First-principles data

We ran DFT (LDA) on a nanosheet of 4H-Br2Cd (1 layer thick) and found that its conduction band minimum below the vacuum level is 4.11 eV.
We ran DFT (r2SCAN) on FH3K2Mg(010) surface (Immm, no. 71) (film 10.1 angstroms in thickness) and found that its conduction band minimum below the vacuum level is 0.63 eV.
We ran DFT (r2SCAN) on F3Na(11-20) surface (R-3m, no. 166) (film 7.4 angstroms in thickness) and found that its conduction band minimum below the vacuum level is 6.00 eV.
When substitutional Sb on the Sn site (Sb(Sn)) (6-fold site) in a sheet of O3Sn2 (on 1 of 12 sublattice sites) is calculated with WC (remark: doubtful), the conduction band minimum below the vacuum level is 4.06 eV.
When the (001) surface of PbO2 (Pnma) (8.5 Å film) is calculated with DFT-PBEsol (remark: doubtful: the cells may differ in a second way, such as a distortion that only some of them made, so their differences needn't come from the stated change), the conduction band minimum below the vacuum level is 7.57 eV.
When the (010) surface of NaCdAs (Pnma) (8.9 Å film) is calculated with DFT-PBEsol, the conduction band minimum below the vacuum level is 3.75 eV.
We ran hybrid DFT (HSE06) on HgSSeZn(010) surface (Pm, no. 6) (film 6.0 angstroms in thickness) and found that its conduction band minimum below the vacuum level is 3.91 eV.
When a neutral Pt monovacancy (V(Pt)) in a sheet of MnPt2Se6 (27-atom host supercell) is calculated with DFT (r2SCAN) (remark: doubtful), the conduction band minimum below the vacuum level is 4.92 eV.
When a nanosheet of Ga5InSe3Te3 is calculated with PBEsol+D3 (remark: doubtful), the conduction band minimum below the vacuum level is 3.71 eV.
We ran DFT-PBEsol on HgTe2Zn(110) surface (I-42d, no. 122) (film 11.1 angstroms in thickness) and found that its conduction band minimum below the vacuum level is 4.03 eV.
We ran HSEsol on CaCoF4(001) surface (I41/a, no. 88) (film 10.9 angstroms in thickness) and found that its conduction band minimum below the vacuum level is 2.37 eV.
We ran DFT (LDA) on a neutral S-on-P antisite defect (S(P)) in a sheet of CaPS3 (40-atom host supercell) (remark: doubtful) and found that its conduction band minimum below the vacuum level is 5.22 eV.
We ran SCAN+rVV10 on AgGaO2(100) surface (Pna21, no. 33) (film 5.5 angstroms in thickness) and found that its conduction band minimum below the vacuum level is 5.05 eV.
When the (101) surface plane of paratellurite (O2Te) (film 12.2 angstroms in thickness) is calculated with WC, the conduction band minimum below the vacuum level is 3.30 eV.
When a neutral Se-on-In antisite defect (Se(In)) in a sheet of InSSbSe2 (35-atom host supercell) is calculated with r2SCAN+D3(BJ) (remark: doubtful), the conduction band minimum below the vacuum level is 4.65 eV.
When the (100) surface of Cd2SnSiP4 (I-4) (14.4 Å film) is calculated with DFT (LDA), the conduction band minimum below the vacuum level is 4.24 eV.
We ran HLE16 on high-pressure O3U(100) surface (film 10.4 angstroms in thickness) and found that its conduction band minimum below the vacuum level is 7.58 eV.
We ran TASK on RbScTe2(11-20) surface (R-3m, no. 166) (film 6.4 angstroms in thickness) and found that its conduction band minimum below the vacuum level is 2.49 eV.
When Ag2BaSe2SiTe2(100) surface (C2, no. 5) (film 14.7 angstroms in thickness) is calculated with hybrid DFT (HSE06) (remark: doubtful: the cells may differ in a second way, such as a distortion that only some of them made, so their differences needn't come from the stated change), the conduction band minimum below the vacuum level is 3.63 eV.
When a sheet of ThNAt (P4/nmm) (1 layer) is calculated with optB86b-vdW, the conduction band minimum below the vacuum level is 3.11 eV.
When CdSSe4Zn4(100) surface (I-4m2, no. 119) (film 6.0 angstroms in thickness) is calculated with HSE12, the conduction band minimum below the vacuum level is 3.38 eV.
We ran r2SCAN+D4 on a nanosheet of InSSb (C2/m, no. 12) (1 layer thick) and found that its conduction band minimum below the vacuum level is 3.39 eV.
When Cl6Li2RbY(11-20) surface (R-3, no. 148) (film 13.0 angstroms in thickness) is calculated with DFT (r2SCAN), the conduction band minimum below the vacuum level is 2.42 eV.
When F6MnTi(001) surface (Fm-3m, no. 225) (film 7.9 angstroms in thickness) is calculated with DFT (r2SCAN), the conduction band minimum below the vacuum level is 5.15 eV.
We ran DFT (r2SCAN) on the (100) surface of ZnIn2SnSb4 (I-42m) (6.4 Å film) and found that its conduction band minimum below the vacuum level is 4.73 eV.
When CrInO3(0001) surface (R-3, no. 148) (film 9.4 angstroms in thickness) is calculated with r2SCAN+rVV10, the conduction band minimum below the vacuum level is 3.25 eV.
When the (010) surface of BiNbO4 (C2/c) (5.6 Å film) is calculated with HISS+SOC, the conduction band minimum below the vacuum level is 4.88 eV.
We ran r2SCAN+D3(BJ) on a neutral Hf monovacancy (V(Hf)) (next to 4 Se and 2 Te) in a sheet of HfSeTe (27-atom host supercell) (remark: doubtful) and found that its conduction band minimum below the vacuum level is 4.64 eV.
When a nanosheet of SSe3SnZr (Pm, no. 6) (layer count 2) is calculated with HSE06+D3 (remark: doubtful), the conduction band minimum below the vacuum level is 5.17 eV.
We ran TPSS on the (001) surface of PtS2 (Fd-3m) (12.5 Å film) and found that its conduction band minimum below the vacuum level is 5.34 eV.
We ran hybrid DFT (HSE06) on CN2Na2(100) surface (C2/m, no. 12) (film 14.2 angstroms in thickness) and found that its conduction band minimum below the vacuum level is 1.36 eV.
We ran DFT (LDA) on Ge3Si(001) surface (P21/m, no. 11) (H-passivated thin film, t = 13.0 Å) and found that its conduction band minimum below the vacuum level is 3.94 eV.